Simulation summary

AsP$_5$ (Cm, No. 8), 2D form, 3 layers thick; r2SCAN+rVV10 (remark: doubtful); CBM depth below vacuum: 4.5 eV
CdAt2 (P-3m1), sheet, 3 layers; rev-vdW-DF2; CBM depth below vacuum: 4.5 eV
SnF$_3$ (001) surface (Fm$\bar{3}$m, No. 225), 4.3 Å thick film; DFT-PBEsol; CBM depth below vacuum: 4.6 eV
Zn$_2$SnMgO$_4$ (010) surface (Cm, No. 8), 6.7 Å thick film; DFT-PBEsol; CBM depth below vacuum: 2.5 eV
Na$_5$HCl$_4$ (100) surface (I4/mmm, No. 139), 7.8 Å thick film; DFT-HSE06; CBM depth below vacuum: 1.6 eV
AcNaTe$_2$ (11$\bar{2}$0) surface (R$\bar{3}$m, No. 166), 7.1 Å thick film; DFT-PBEsol; CBM depth below vacuum: 3.0 eV
In$_3$BiSe$_6$ (010) surface (P2$_1$/m, No. 11), 6.2 Å thick film; DFT (LDA); CBM depth below vacuum: 5.0 eV
okayamalite (Ca$_2$B$_2$SiO$_7$), (100)-oriented surface, 10.6 Å thick film; DFT-HSE06; CBM depth below vacuum: 1.0 eV
KICl2 (C2/c), (001) surface, 13.0 Å film; DFT (LDA); CBM depth below vacuum: 4.2 eV
AlGaB$_2$P$_4$ (010) surface (Cm, No. 8), 5.2 Å thick film; DFT-r2SCAN; CBM depth below vacuum: 5.5 eV
TiCaF$_6$ (001) surface (Fm$\bar{3}$m, No. 225), 12.3 Å thick film; HISS; CBM depth below vacuum: 3.9 eV
RhSrF$_6$ (11$\bar{2}$0) surface (R$\bar{3}$m, No. 166), 10.8 Å thick film; r2SCAN+D3(BJ) (remark: doubtful: the smearing may have much effect on the result); CBM depth below vacuum: 7.7 eV